unmodified molybdenum (110), ordered monolayer of the carboxylic acid C3H6O2 (R-COOH → RCOO* + ½ H2, R = ethyl) | BEEF-vdW on rev-vdW-DF2 geometries (remark: not checked against measurements; a small difference, which magnifies errors; at one density or more, a carboxylate has bent over, and binds through its carbon too) | energy change per molecule added on taking the packing density from 3.58 to 4.09 per nm² (negative if energy is released) -1.7 eV | energy change per molecule added on taking the packing density from 4.09 to 4.77 per nm² (negative if energy is released) -1.4 eV
H-terminated Si(100)-(2×1) with one H per dimer atom, reaction Si-H* + SiMe3(NHSiMe3) → Si-SiMe3* + SiMe3(NH2) (ligand exchange on a hydrogen-ended surface), 1.18 nm² cell | r²SCAN+rVV10 (remark: so low a frequency is only rough) | saddle-point imaginary-mode frequency (lower bound) 73 cm^-1
Σ51 (117)[1-10] symmetric tilt grain boundary in CsCl-type RhAl | GGA-PBEsol (remark: not checked against measurements) | ideal work of separation 3.91 J/m2
Y2Ir3Ge5 (Ibam, no. 72), r2SCAN structure, axes c < a < b | LAK + Boltzmann transport with a constant mean free path (remark: the same calculation in r2SCAN missed its lab check) | single-band carrier concentration at 295 K from the absolute value of the mean RH 1.81 ×10²² cm⁻³ | 295 K Hall mobility per nm of MFP 1.13 cm2/V·s
amorphous-phase InGaZnO4, Ga atom (bonded to 4 O; 3.34 Å from the defect) at an O vacancy holding two H (charge 0; as two H on metals; the missing O was bonded to 2 In and 1 Zn; nearest metals In at 2.0 Å, In at 2.4 Å, Zn at 3.2 Å, Ga at 3.3 Å and Ga at 3.6 Å) | LAK on r²SCAN geometries (remark: such values missed their lab check; a learned potential made the glass) | C_Q(⁷¹Ga) 23.5 MHz
anatase titanium(IV) oxide, N-for-O substitution (N(O)), charge +2, spin 1/2, about Cs symmetry, nucleus: Ti with 5 O at 1.84 to 2.09 Å and 1 N at 1.97 Å, 1.97 Å from the atom with the most spin | HSE (remark: this charge is never the stable one) | p contribution to the site's PAW-sphere spin magnetisation -0.002 electrons | integrated d spin density inside the atomic PAW sphere -0.024 electrons
amorphous In-Ga-Zn-O (In:Ga:Zn = 1:2:1), O atom (neighbours Ga at 1.90 Å (which has 4 O), Zn at 1.99 Å (4 O), In at 2.13 Å (6 O), In at 2.20 Å (6 O)), defect-free, quenched sample 4 | r²SCAN (remark: not checked against measurements; a learned potential made the glass) | O 1s binding energy shift in the initial-state approximation, relative to the O mean in the pristine film 0.58 eV
amorphous In-Ga-Zn-O (In:Ga:Zn = 2:2:1), O atom (bonded to 1 In, 1 Ga and 1 Zn; 1.85 Å from the defect) at interstitial H (charge +1; as a hydroxyl; nearest metals Zn at 2.5 Å, Zn at 2.7 Å, Ga at 2.8 Å, In at 2.8 Å and In at 2.9 Å) | HSE06 on r²SCAN geometries (remark: such values missed their lab check; a learned potential made the glass) | C_Q (e²qQ/h) of ¹⁷O 3.78 MHz
neutral Ga atom interacting with a neutral Ir atom in vacuum, lowest electronic state found, head-on collision, by centre-of-mass energy | scalar-relativistic r²SCAN (remark: not checked against measurements) | r_min at 300 eV 0.890 Å | r_min at 1000 eV 0.665 Å | r_min at 3000 eV 0.4919 Å
Cl/Pt(110) with 6.9 Cl atoms nm⁻² adsorbed on the originally clean surface, reaction Cl(g) → Cl(surface), 0.87 nm² cell | RPBE//r²SCAN+rVV10 (remark: r2SCAN+rVV10 missed its lab check; its electronic state is in doubt; r2SCAN+rVV10's magnetism here may be an artefact) | average ΔE of reaction over the coverage range from zero to the present coverage -2.60 eV
α-cristobalite SiO2 (101) with silanol number αOH = 4.9 nm⁻² (single silanols), O atom (in C2H6GaO; bonded to H and Ga; accepting an H bond from O) of the adsorbed product of the step O-GaEt2* + H2O → O-GaEt(OH)* + C2H6 (earlier: GaEt3 binds at O-H and loses Et as C2H6), coverage 0.61 per nm² | PBEsol ΔSCF on r²SCAN+rVV10 geometries (remark: not checked against measurements; the product may have lower forms) | oxygen 1s core-electron binding energy shift (ΔCEBE) from O bonded to 2 H in gaseous H2O -2.22 eV
bare W(110) slab, reaction 2 SiC4H11O3* → SiC4H10O3* + C4H10 + SiH2O3* at a full inhibitor layer of butyltrihydroxysilane (bound by Si(nBu)(OH)3 → SiC4H11O3* + ½ H2; 5.4 per nm²), 1.48 nm² cell | transition-state theory on optB88-vdW//r²SCAN+rVV10 (remark: r2SCAN+rVV10 missed its lab check on layers' densities and losses; other bonds change too; the products may lie far above their lowest places) | log10 of the net turnover frequency in s⁻¹ at 150 °C, neglecting competing reactions -13.1 | log10 of the net turnover frequency in s⁻¹ at 250 °C, neglecting competing reactions -8.0 | log10 of the net turnover frequency in s⁻¹ at 350 °C, neglecting competing reactions -4.4 | log10 of the net turnover frequency in s⁻¹ at 450 °C, neglecting competing reactions -1.9
complex of MoO(CH3)Cl2 with Al(CH3)2Cl formed when MoOCl3 and Al(CH3)3 exchange ligands in the gas phase, doublet | ωB97X-D3(BJ) | relative entropy at 298 K and 1 bar (vs. separated reactants) -192.4 J/(mol K) | r(Cl–Al) for the extra bond linking the two reactants 2.31 Å | Mayer bond order for the additional inter-reactant Cl-Al bond 0.56 | q_Hirshfeld (first reactant fragment) 0.04 e | fragment spin population of reactant 1 0.96
hydroxyl-terminated α-Al2O3(0001) (15.3 μ-OH/nm²), band of the bend of OH bonded to two Al (the 3rd highest in wavenumber of 3 such; 2 modes per cell) at the reacting site before the step O-H* + O-HfCl3* → (O)2HfCl2* + HCl (earlier: HfCl4 binds at O-H and loses Cl as HCl), 1.4 nm² cell | GGA-PBEsol (remark: not checked against measurements; less sure, as it couples to atoms that were held) | IR intensity per cell from the dynamic dipole normal to the surface 1.9 km/mol
hcp Ru(0001)–Cl–Ru(0001) junction with 7 Cl atoms per nm², listed from the bottom up, close-packed rows parallel | r²SCAN + Landauer transport (remark: this method missed its lab check on sharp joins of pure metals; an idealized interface) | area-specific resistance 0.953 fΩ m² | mean probability of electron backscattering at the interface 61.8 % | Landauer G/A 0.6483 ×10¹⁵ S/m²
an interstitial N2 molecule in amorphous Ga-Zn oxide (Ga:Zn = 1:2), at a site beside a void where it rests at charge 0 as an N2 molecule, with N bonded to no metal, and N bonded to no metal, Fermi level at the conduction band minimum, against N2 gas | DD-PBE0 (remark: a learned potential made the glass; not checked against measurements; without dispersion; one site in one model) | defect formation energy, q = 0 0.49 eV